Computed values

With HSE06, we obtain for La6MoO12 (R-3, rhombohedral) (at 6 GPa) a calculated VBM–CBM gap of 3.67 eV.
Calculations on PbGe12Si3 (P3m1, trigonal) with GFN1-xTB (tight binding) yield a lowest q = 0 optical phonon frequency ν_opt (minus sign if imaginary) of 21.16 cm^-1.
Calculations on La3MoO6 (R-3, rhombohedral) with CHGNet 0.3.0 (machine-learned potential) (remark: not the ground state; doubtful: it relaxed to a cell whose proportions differ from the given one's by over 8%) yield a bulk modulus of 112 GPa.
With AM05, we obtain for TaWGeSi3 (P4mm, tetragonal) (+1.6% biaxial strain in the (100) plane) an electronic density of states near the Fermi level (within about 0.2 eV) of 0.245 states/eV per atom.
With r2SCAN, we obtain for AuNi2Zn (I-4m2, tetragonal) (on the lattice of AuCu2Zn) a net magnetic moment μ of 0.19 μB per atom.
Calculations on RbK2LaCl6 (R3, rhombohedral) with PBEsol yield a volume per atom of 35.1 Å³ per atom.
With PBEsol, we obtain for ZrIr2Zn (P4/mmm, tetragonal) a Debye temperature (elastic) of 325.5 K.
Calculations on ordered In0.75Ga0.25S (R3m, rhombohedral) (on the lattice of In3GaSe4) with HSE06+D3(BJ) yield a calculated VBM–CBM gap of 1.27 eV.
With r2SCAN, we obtain for Co2AlSi (Fm-3m, cubic) (+1.6% biaxial strain in the (110) plane) a mass density of 6.511 g/cm^3, a mean NN distance of 2.405 Å, a minimum distance from Co to its nearest neighbors of 2.402 Å, a longest Co bond length in the first coordination shell of 2.455 Å and a perpendicular strain ε⊥ along the (110) normal of -1.093 %.
Calculations on CsAu3Te2 (P-3m1) with PBEsol yield a lowest q = 0 optical phonon frequency ν_opt (minus sign if imaginary) of 10.26 cm^-1, a mean electronic dielectric constant ε∞ of 7.529 and a polarization-averaged long-wavelength refractive index of 2.744.
With PBEsol, we obtain for Sc2HfRh2 (P-3m1, trigonal) a formation energy from the elements of -0.70 eV/atom.
With SevenNet-l3i5 (machine-learned potential), we obtain for ordered In0.4Ga0.6N (I-4m2, tetragonal) a C44 of 94.35 GPa, a ν (Hill average) of 0.304, a Vickers hardness HV from an empirical formula of 10.41 GPa, a polycrystalline longitudinal sound velocity of 6.237 km s⁻¹, a transverse sound velocity vt of the polycrystalline aggregate of 3.307 km s⁻¹ and a Debye temperature (elastic) of 463.2 K.